Calculated properties

Crystal & System & Functional & Remark & Elevation gain of the departing fragment at 206.8 fs [Å] & Elevation gain of the departing fragment at 260.8 fs [Å] & Elevation gain of the departing fragment at 325.3 fs [Å] & Elevation gain of the departing fragment at 394.3 fs [Å] & Elevation gain of the departing fragment at 454.3 fs [Å] & Elevation gain of the departing fragment at 515.8 fs [Å] \\
\hline
aminated m-HfO$_2$(001) surface, with 3.8 nm⁻² bridging NH$_2$ and 3.8 nm⁻² bridging OH & recoil ejection of Hf from the surface, kick along the outward normal to the Hf atom, which has 5 Hf-O and 1 Hf-N bonds to the surface and lies 2.15 Å below the highest atom, 1.06 nm² cell at 0 K, one trajectory after a recoil of 12.29 eV, the departing fragment being the kicked atoms with any ligands that hung on them, less any that have broken away & r2SCAN molecular dynamics & may be off, as the trajectory didn't conserve energy well & 3.51 & 4.01 & 4.50 & 5.01 & 5.51 & 6.01 \\